## 4H-SiC (space group P63mc), Be on Si's site next to Be on Si's site, 4H polytype, charge -1, spin 1/2, on the hexagonal site of Si and the hexagonal site of Si, about C1 symmetry, nucleus: Si with 4 C at 1.84 to 1.93 Å, 1.87 Å from the atom with the most spin
HSE06 results
remark: the isotropic part lacks core polarization
eigenvalue of A(²⁹Si) closest to zero: 23.8 MHz
intermediate-magnitude principal value of the ²⁹Si hyperfine tensor: 25.8 MHz
largest-magnitude principal value of the ²⁹Si hyperfine tensor: 27.7 MHz

## diamond cubic elemental silicon (space group Fd-3m), (Cu_{i}–Ge_{Si}) defect complex, charge 0, spin 1/2, about C2v symmetry, nucleus: Si with 3 Si at 2.35 to 2.38 Å, 1 Ge at 2.44 Å and 1 Cu at 2.45 Å, 2.45 Å from the atom with the most spin, mean of 2 alike
HSE06 results
remark: probably depends on the cell's size; the isotropic part lacks core polarization
eigenvalue of A(²⁹Si) closest to zero: -23.3 MHz
intermediate-magnitude principal value of the ²⁹Si hyperfine tensor: -24.1 MHz
largest-magnitude principal value of the ²⁹Si hyperfine tensor: -24.5 MHz

## alpha-quartz silicon(IV) oxide, (Ga_{Si}–Ga_{Si}) defect complex, charge -1, spin 1/2, about C1 symmetry, nucleus: Si with 4 O at 1.59 to 1.62 Å, 3.99 Å from the atom with the most spin
HSE06 results
remark: the isotropic part lacks core polarization
eigenvalue of A(²⁹Si) closest to zero: 0.02 MHz
intermediate-magnitude principal value of the ²⁹Si hyperfine tensor: 0.67 MHz
largest-magnitude principal value of the ²⁹Si hyperfine tensor: 0.91 MHz

## beta-trisilicon tetranitride, (O_{N}–Hf_{Si}) defect complex, charge 0, spin 1/2, on the N site with 3 Si at a mean 1.73 Å, about Cs symmetry, nucleus: Si with 4 N at 1.73 to 1.74 Å, 4.64 Å from the atom with the most spin
HSE06 results
remark: this charge is never the stable one; the isotropic part lacks core polarization
eigenvalue of A(²⁹Si) closest to zero: -40.8 MHz
intermediate-magnitude principal value of the ²⁹Si hyperfine tensor: -40.9 MHz
largest-magnitude principal value of the ²⁹Si hyperfine tensor: -48.3 MHz